Calculated properties

| crystal | space group | functional | remark | formation enthalpy [eV/atom] |
|---|---|---|---|---|
| Ba3PbCu4Te8 | I4mm | MACE-MPA-0 (machine-learned potential) | - | -0.75 |
| TiMnPtAl | F-43m | MACE-MPA-0 (machine-learned potential) | - | -0.69 |
| Ba4AuAg2 | C2/m | r2SCAN | - | -0.38 |
| NaLi2AcP2 | P-3m1 | PBEsol+SOC | doubtful: it includes the strain energy of another functional's geometry | -0.89 |
| W5As4 | I4/m | optPBE-vdW | doubtful: it includes the strain energy of another functional's geometry | 0.04 |
| IrRhPt4Al8 | P2/m | PBEsol | - | -1.00 |
| Fe5Ir | P4/mmm | r²SCAN+rVV10 | doubtful: it includes the strain energy of another functional's geometry | -0.09 |
| PtCuAl4 | C2/m | PBEsol | - | -0.53 |
| Sc3Zr | P4/mmm | PBEsol | - | 0.02 |
| Pd3PtGe2 | C2/c | PBEsol | doubtful: it relaxed to a cell whose proportions differ from the given one's by over 8% | -0.50 |
| GeCr2VSe2S4 | P1 | MACE-MPA-0 (machine-learned potential) | - | -0.52 |
| Ra2PbTeO6 | Fm-3m | r²SCAN+rVV10 | - | -2.13 |
| V2MoSe6 | C2/m | HSE06+D3(BJ) | doubtful: it includes the strain energy of another functional's geometry | -0.69 |
| Cd2Zn8Se7STe2 | C2 | r2SCAN | - | -0.76 |
| Cd2SnGeAs4 | I-42m | GAM | doubtful: it includes the strain energy of another functional's geometry | 0.02 |
| ScTa6Nb2 | Immm | PET-OMAD-S (machine-learned potential) | - | 0.08 |